Simulation summary

WNbCSi (space group R3m); PET-OMAD-S (machine-learned potential) (remark: without LO-TO splitting); ω_max(Γ): 652 1/cm